Simulation summary

59° (-9 3 4)/(7 -1 -16) asymmetric grain boundary in C11b MoSi2 by DFT-r2SCAN -> excess volume per unit area 0.32 Å, minimum Si-Si distance 2.30 Å, shortest Si-Mo contact 2.39 Å, minimum Mo-Mo distance 2.88 Å
MnP-type RhSi 42° (5 -1 2)/(2 -1 -1) asymmetric GB by DFT-r2SCAN (remark: a lower structure may exist) -> excess volume per unit area 0.10 Å, minimum Si-Si distance 2.38 Å, shortest Si-Rh contact 2.25 Å, minimum Rh-Rh distance 2.75 Å
asymmetric 40.5° grain boundary (5 -14 3)/(-5 -13 6) (Σ23) in fcc Al by DFT-r2SCAN -> excess volume per unit area 0.37 Å, minimum Al-Al distance 2.53 Å
the asymmetric 48.9° grain boundary (1 -4 0)/(-10 -2 7) (Σ51) in fcc Rh by DFT-r2SCAN -> excess volume per unit area 0.34 Å, minimum Rh-Rh distance 2.44 Å
asymmetric 46.4° grain boundary (12 -11 5)/(16 -3 -5) (Σ29) in bcc W by DFT-r2SCAN -> excess volume per unit area 0.30 Å, minimum W-W distance 2.50 Å
asymmetric 61.9° grain boundary (1 -5 5)/(-7 -1 1) (Σ17) in CsCl-type RhAl by DFT-r2SCAN -> excess volume per unit area 0.47 Å, minimum Al-Al distance 2.69 Å, shortest Al-Rh contact 2.38 Å, minimum Rh-Rh distance 2.55 Å
aluminum-rich antiphase boundary in CsCl-type ScAl lying on (1 0 0) with a phase shift of 1/2[1 -1 1] by DFT-r2SCAN (remark: without spin, though a magnetic state lies lower) -> excess volume per area (against the perfect crystal with as many atoms) 0.14 Å, minimum Al-Al distance 2.76 Å, shortest Al-Sc contact 2.91 Å, minimum Sc-Sc distance 3.37 Å
asymmetric (-6 6 5)/(1 -1 -3) boundary in a 34.3° [110] tilt bicrystal of CsCl-type RuAl by DFT-r2SCAN -> excess volume per unit area 0.37 Å, minimum Al-Al distance 2.47 Å, shortest Al-Ru contact 2.31 Å, minimum Ru-Ru distance 2.36 Å